We ran CCSD(T)//ωB97X-D3(BJ) on the homogeneous gas reaction in which TiF₄ and SiH₂Cl₂ swap ligands to yield TiClF₃ and SiH₂ClF (remark: not checked against measurements) and found that its ΔH of reaction at 298 K is -24.0 kJ mol⁻¹.
When gaseous W(CO)4(PH3) (name: tetracarbonyl(phosphine)tungsten) is calculated with binary-encounter-Bethe (BEB) theory on Hartree-Fock orbitals with an ωB97M-V threshold (remark: not checked against measurements; Hartree-Fock's electronic state may differ from DFT's), the total EI cross section (50 eV) is 19.2 Å², the total EI cross section (70 eV) is 20.7 Å², the total EI cross section (100 eV) is 20.5 Å², the total EI cross section (200 eV) is 16.7 Å², the total EI cross section (500 eV) is 10.1 Å² and the total EI cross section (1000 eV) is 6.20 Å².
We ran ωB97M-V//ωB97X-D3(BJ) on formation of the CF₃⁻ fragment ion from gas-phase Se(CF₃)Cl⁻ by neutral loss of SeCl (remark: not checked against measurements) and found that its E_diss at 0 K is 2.77 eV.
When the elementary step SiHCl* + * → SiCl* + H* on Mo(321) is calculated with optB88-vdW//rev-vdW-DF2 (remark: not checked against measurements), the reaction energy with each species adsorbed separately is -0.51 eV.
When a vacuum-separated ZrO₂ (001) slab containing 6 cation planes and constructed from the non-centrosymmetric orthorhombic structure (space group Pca2_1) (polar axis: c, biaxial strain: +1.5%, adsorbates: none, face labels: by as-cut polarization) is calculated with r2SCAN+rVV10 (remark: not checked against measurements; the film left that phase as it relaxed, and what it became depends on the search), the surface excess stress per side of the slab, parallel to the 5.14 Å cell axis (negative if compressive) is -7.08 N/m, the surface excess stress per side of the slab, at right angles to the 5.14 Å cell axis (negative if compressive) is -4.54 N/m and the magnitude of the excess shear stress per face along the 5.14 Å cell edge is 0.01 N/m.
We ran HISS on interstitial H near the interfaces of the Hf₀.₅Zr₀.₅O₂/SiO₂ stack on Si(001) (2.8 Å into the amorphous SiO2 from interface 3, the second interface of SiO2 with Hf0.5Zr0.5O2, bonded to 1 O at charge +1, bonded to 1 Hf at charge -1, Fermi level at the VBM of Si, against H2 molecules) (remark: one site in one model; not checked against measurements) and found that its ΔEf, charge state +1 is -0.31 eV and its ΔEf, charge state -1 is 1.48 eV.
We ran ωB97X-D3(BJ) on gaseous GeMe3(OAc)⁻ (doublet, in loosely held pieces, anion of: (acetato)trimethylgermane) (remark: the ion is at best metastable) and found that its Ge-C distance (min.) is 1.962 angstrom and its Ge-O distance (min.) is 3.281 angstrom.
When N_O in a-Ga₂O₃ (at an O site with original Ga–O bond lengths of 1.86, 1.94, 2.05 and 2.08 Å) is calculated with HSE06 (relaxed in HSE06) (remark: a learned potential made the glass; not checked against measurements, and a related check on crystals missed; one site in one model), the effective U parameter (correlation energy) is -0.54 eV.
We ran rev-vdW-DF2 on a parallel-stacked heterobilayer of HfSe₂ on GaSe sliding from the AbbA BcA to the AbbA CaB configuration (anion positions in capital letters, lowest plane first, strained to remove the lattice mismatch) (remark: not checked against measurements; sensitive to the choice of valence shells) and found that its interlayer binding energy (in AbbA BcA stacking) is 17.57 meV/Å², its sliding barrier (out of AbbA BcA stacking) is 21.22 meV per unit cell, its sliding barrier per area (out of AbbA BcA stacking) is 1.735 meV/Å², its sliding barrier (out of AbbA CaB stacking) is 7.39 meV per unit cell and its peak interlayer shear stress (out of AbbA BcA stacking) is 349 MPa.
We ran optB88-vdW//r2SCAN+rVV10 on the reaction N-H* + HBpin → N-B(pin)* + H2 (HBpin = pinacolborane) on amorphous Si3N4 with 4.3 NH2 and 4.3 NH per nm² (1.16 nm² cell) (remark: not checked against measurements; its edge-sharing tetrahedra may be unusually reactive; one patch of a glass that a learned potential made; the slab has a lower form) and found that its reaction energy to the adsorbed products, relative to the separated reactants is -1.33 eV, its net reaction energy with reactants and products at infinite separation is -1.24 eV, its overall reaction energy, separated reactants to separated products (annealed surface) is -1.33 eV and its E_des of the gaseous product is 0.09 eV.
We ran r2SCAN on an ordered alloy with cadmium at a site fraction x = 1/8 on the aluminum sublattice of AlN (P6₃mc, hexagonal) (wurtzite, charge-neutral Al₇CdN₈ supercell, space group P3m1, (10-10)[-12-10] shear, other stress components relaxed) and found that its shear-induced dilatation at 1.4% shear strain is 0.0 %, its shear-induced dilatation at 3.5% shear strain is 0.0 %, its shear-induced dilatation at 7% shear strain is -0.1 %, its shear-induced dilatation at 10.5% shear strain is -0.3 %, its shear-induced dilatation at 14% shear strain is -0.7 % and its shear-induced dilatation at 17.5% shear strain is -1.2 %.
We ran RPBE + transition-state theory with r2SCAN vibrations on the point defect V_Os in OsAl (Pm-3m, cubic) (remark: the same calculation in r2SCAN missed its lab check on diffusion in compounds; uses lower magnetic states in which it wasn't relaxed) and found that its lg D of the migrating defect, D in cm² s⁻¹, 300 °C is -26.4.
When an In atom (bonded to 5 O at 2.05 to 2.24 Å) in amorphous In-Ga-Zn-O (In:Ga:Zn = 1:2:1) (quenched sample no. 2, free of defects) is calculated with LAK on r2SCAN geometries (remark: such values missed their lab check, which had only other elements; a learned potential made the glass), the ¹¹⁵In C_Q is 253 MHz.
We ran DD-PBE0 on HSE06 geometries on As on Si's site next to C on Si's site in alpha-quartz SiO2 (P3221) (charge 0, spin 1/2, about C1 symmetry, nucleus: As with 4 O at 1.73 to 1.90 Å, part of the defect and with the most spin) (remark: this charge is never the stable one; the isotropic part lacks core polarization) and found that its isotropic hyperfine coupling to arsenic-75 is 4035 MHz and its b(⁷⁵As) (anisotropic hf term, A∥ = a + 2b) is 99.0 MHz.
When a Zn atom (neighbours O at 1.93, 1.97, 2.09 and 2.19 Å; H at 1.82 Å; nearest metal In at 2.95 Å; 1.82 Å from the defect) at interstitial H (charge -1; as H on metal; nearest metals Zn at 1.8 Å, In at 2.0 Å, In at 2.4 Å, Ga at 2.7 Å and Ga at 2.7 Å) in a-InGaZnO₄ (cooling rate 3 K/ps) is calculated with r2SCAN ΔSCF (remark: not checked against measurements; a learned potential made the glass; usually not the lowest form at this charge; without the cell's charged background, about 0.2 eV higher per unit of positive charge), the Zn 2p chemical shift in binding energy, referenced to the average of all Zn sites in the defect-free film is -0.25 eV.
When a pair of hydrogen and nitrogen interstitials in Al (Fm-3m, cubic) (supercell: 108 sites, separation: 3.36 Å, shared host neighbors: none, Al neighbors: 4 for H, 4 for N) is calculated with r2SCAN, the change in relaxation volume upon pair formation is 0.2 Å³, the maximum host-atom displacement is 0.17 angstrom, the Bader charge on H is -1.15 e, the closest H-Al contact is 1.87 angstrom, the Bader charge on N is -2.46 e and the closest N-Al contact is 1.86 angstrom.
When the gas-phase reaction Mo(CO)6 → Mo(CO)5 + CO is calculated with rev-vdW-DF2//PBE0-D3(BJ) (remark: the same calculation in ωB97M-V missed its lab check), the molar reaction enthalpy at 298 K is 167.5 kJ mol⁻¹.
We ran ωB97M-V//ωB97X-D3(BJ) on the gas-phase ion-pair formation e⁻ + MoMeF2 → MoF2⁻ + CH3⁺ + e⁻ (remark: not checked against measurements; a ground state's spin is unsure) and found that its reaction threshold energy from thermochemistry at 0 K is 11.09 eV.
We ran HSE06 on the (Ga_Si + V_Si) complex in diamond cubic Si (charge -1, spin 1, about C3v symmetry, nucleus: Si with 4 Si at 2.35 to 2.37 Å, 2.37 Å from the atom with the most spin, mean of 6 alike) and found that its N↑ − N↓ in the atom's Voronoi cell is 0.044 electrons, its net s-electron spin within the atom's projector augmented-wave sphere is 0.002 electrons, its Np↑ − Np↓ in the atom's PAW sphere is 0.011 electrons and its d-orbital spin population in the atom's PAW sphere is 0.003 electrons.
We ran DD-RSH-CAM on the point defect Mgᵢ in h-BN (P6₃/mmc, hexagonal) (remark: a lower state may be missing; the carriers may be the host's own; this method missed its lab check on levels) and found that its zero-phonon line energy E_ZPL for capture of a hole by the defect with charge +1 is 4.65 eV, its Franck–Condon shift for hole capture at charge +1 is 1.39 eV, its average phonon energy for hole capture in charge state +1 is 107 meV, its lower limit on the Huang–Rhys factor for hole capture by a center of charge +1 is 13.1, its ΔEb (classical, nonradiative hole capture, q = +1) is 1.90 eV and its PL peak position for radiative hole capture by the +1 charge state is 3.26 eV.
We ran LAK ΔSCF on r2SCAN geometries on an O atom (neighbours Ga at 1.87 Å (which has 5 O), Zn at 1.97 Å (4 O), In at 2.11 Å (6 O); 3.07 Å from the defect) at an O vacancy (charge 0; the missing O was bonded to 1 In, 1 Ga and 1 Zn; nearest metals In at 1.4 Å, Zn at 1.9 Å, Zn at 2.7 Å, Ga at 3.1 Å and In at 3.4 Å) in amorphous In-Ga-Zn-O (In:Ga:Zn = 4:2:3) (remark: not checked against measurements; a learned potential made the glass) and found that its O 1s chemical shift in binding energy, referenced to the average of all O sites in the defect-free film is -0.96 eV.
We ran optB88-vdW//rev-vdW-DF2 on the reaction AlCpI2* → AlI2* + (Cp)* on Al-terminated γ-TiAl(110) (remark: this method puts whole depositions too far uphill) and found that its reaction energy with each species adsorbed separately is -0.26 eV.
We ran HSE06 ΔSCF on r2SCAN geometries on an O atom (neighbours In at 2.11 Å (which has 6 O), In at 2.11 Å (6 O), In at 2.16 Å (6 O), In at 2.35 Å (6 O)) in amorphous In₂O₃ (quenched sample no. 4, free of defects) (remark: not checked against measurements; a learned potential made the glass) and found that its O 1s chemical shift in binding energy, referenced to the average of all O sites in the defect-free film is 0.05 eV.
When the O-site N dopant in amorphous InGaZnO (In/Ga/Zn = 2/1/1) (parent site O, CN = 4: Zn (1.98 Å), In (2.07, 2.15, 2.28 Å)) is calculated with HSE06 (remark: a learned potential made the glass; not checked against measurements, and a related check on crystals missed; the RPA puts such levels lower in energy; one site in one model), the (1+/1-) defect level below the bottom of the conduction band is 0.59 eV.